Formula	System	Functional	Remark	Result
unpassivated (0001) face of hexagonal La₂O₃	ordered monolayer of C6H6O (R-OH → RO* + H*, R = phenyl, H* on a surface anion), Γ = 2.99 molecules nm⁻², 2/cell	rev-vdW-DF2	includes a rearrangement of the surface	average number of bonds to the surface 5 per molecule; average distance from the adsorbate's O to the surface La atoms it is bonded to 2.71 Å; average distance from the adsorbate's C to the surface La atoms it is bonded to 3.21 Å
adsorbate-free β-phase Ga₂O₃(010)	ordered monolayer of C6H6O (R-OH → RO* + H*, R = phenyl, H* on a surface anion), Γ = 2.91 molecules nm⁻², 2/cell	rev-vdW-DF2	-	average number of bonds to the surface 1.5 per molecule; average distance from the adsorbate's O to the surface Ga atoms it is bonded to 1.90 Å; C_ads–Ga_surf bond distance 2.19 Å
bare Ta(110)	ordered monolayer of the phosphonic acid C6H7O3P (R-PO(OH)2 → RPO3* + H2, R = phenyl), 5.21 molecules per nm², 2 per cell	rev-vdW-DF2	-	average number of bonds to the surface 5 per molecule; average distance from the adsorbate's O to the surface Ta atoms it is bonded to 2.25 Å